compound & space group & system & method & remark & CBM depth below vacuum [eV] & observed \\
\hline
InGaS₃ & Cmc2₁ & atomically thin sheet, number of layers: 1 & PBEsol+D3(BJ) & - & 4.47 & - \\
GeTe2 & C2/c & (001) surface, 20.1 Å film & MS-B86bl & - & 4.84 & - \\
Rb2CdSnCl6 & R-3 & (10-10) surface, 8.7 Å film & DFT (LDA) & - & 3.76 & - \\
K2HfH6 & P-62m & (10-10) surface, 21.7 Å film & revTPSS & - & 0.59 & - \\
Cu₂CdSiS₃Se(010) surface & Cm & 15.5 Å thick & DFT-HSE06 & - & 3.99 & - \\
La₂PbI₂ & P3̄m1 & atomically thin sheet, 3 layers thick & rVV10 & - & 4.25 & - \\
KBiTe₂(112̄0) surface & R3̄m & 9.0 Å thick & DFT-r2SCAN & - & 3.08 & - \\
SrSeO₃(100) surface & Pnma & 18.7 Å thick & vdW-DF-cx & - & 1.45 & - \\
SnO & Pca2₁ & atomically thin sheet, 2 layers thick & EV93 & - & 2.39 & SnO (P4/nmm): electron affinity = 3.8 eV (printed film about 4 nm thick, UPS) \\
MgAl₂Se₄ & R3̄m & atomically thin sheet, 2 layers thick & r2SCAN+D4 & - & 3.30 & - \\
Ga₂AsBi(110) surface & I4̄2d & 19.1 Å thick & HSE12s+SOC & - & 3.97 & - \\
Si2Se & - & Bi substituting for Se in a sheet, 1 in 16 & HISS & doubtful & 4.49 & - \\
LiAgMoO4 & I-4 & (100) surface, 5.0 Å film & DFT-PBEsol & - & 3.88 & - \\
In₂GaSb₃(010) surface & Imm2 & 20.3 Å thick & DFT (LDA) & - & 4.39 & - \\
Ge2SeTe & Cm & (010) surface, 6.1 Å film & vdW-DF3-opt2 & - & 4.50 & - \\
Pb₄SnSSe₄(100) surface & I4/m & 19.1 Å thick & DFT-r2SCAN & - & 3.63 & - \\
Mg2Cd3Te5 & I-4m2 & (100) surface, 6.9 Å film & DFT-r2SCAN & - & 3.49 & - \\
CsO₄Br(001) surface & I4₁/amd & 14.8 Å thick & DFT-r2SCAN & - & 3.35 & - \\
K₄InBr₅(001) surface & I4/m & 9.8 Å thick & HISS & - & 1.57 & - \\
SrYAgSe₃(100) surface & P2₁/m & 8.0 Å thick & DFT-PBEsol & - & 4.17 & - \\
Cs₂OsCl₆(110) surface & Fm3̄m & 10.8 Å thick & DFT-HSE06 & doubtful: this k-mesh is coarse for a metal & 5.05 & - \\
CsPdBr₃(010) surface & C2/m & 21.4 Å thick & mBEEF & - & 4.80 & - \\
SnH₂F₂ & P2₁ & atomically thin sheet, number of layers: 1 & DFT (LDA) & - & 2.18 & - \\
LaBiO₄(001) surface & C2/c & 10.3 Å thick & r2SCAN+D3(BJ)-ATM & - & 4.80 & - \\